Calculated properties

[PBEsol+DMFT] Pd1 Pt1 Te6 Zn1 (P312, trigonal): largest lasting moment of a d shell in the paramagnet = 0.040 μB, largest instantaneous moment of a d shell = 0.806 μB, mass enhancement of the quasiparticles = 1.009
[PBEsol+DMFT] Mn3 Pd1 Sn4 Y2 (P-4m2, tetragonal): largest lasting moment of a d shell in the paramagnet = 3.618 μB, largest instantaneous moment of a d shell = 3.737 μB